Task: estimate the r²SCAN result for Ta3CdP2S2 (P-3m1).
Answer: elongation of the equilibrium shape 1, flatness of the equilibrium shape 26.21, share of the equilibrium shape on its main form of face 93 % and sphericity of the equilibrium shape 0.25

Task: estimate the r²SCAN result for the (10-10) surface of Zr2WRe3 (R-3).
Answer: surface energy 2.98 J/m²

Q: What does r²SCAN give for NaTaPd6 (P4/mmm)?
A: The net magnetic moment is 0.00 μB per atom.

Task: estimate the r²SCAN result for the (1 1 0) surface of CsGaSe2-mC64.
Answer: surface energy 0.29 J/m²